Cr2Rh8Zn (space group C2/m) by r²SCAN -> ρλ along the worst axis 17.5 ×10⁻¹⁶ Ω m²